Q: What does ωB97M-V//ωB97X-D3(BJ) give for gaseous ScEt3 (name: triethylscandium)?
A: The Sc 4s share of the extra electron's orbital in the rearranged anion is 33 %, the Sc 3d share of the extra electron's orbital in the rearranged anion is 32 %, the C 2p share of the extra electron's orbital in the rearranged anion is 4 %, the share of the extra electron's orbital in the rearranged anion that lies outside the free atoms' occupied shells is 27 % and the root-mean-square radius of the extra electron's orbital in the rearranged anion is 2.5 Å.